Simulation summary

IrPt5 (Cmmm, No. 65) was studied in r2SCAN, where its Ir 5d partial density of states at the Fermi level per eV per Ir atom equals 2.17 and its Pt 5d partial density of states at the Fermi level per eV per Pt atom equals 1.44.

Within r2SCAN+rVV10, C7H14Br2O3 (Pmn21, No. 31) is found to have an average electron effective mass of 1.80 m0.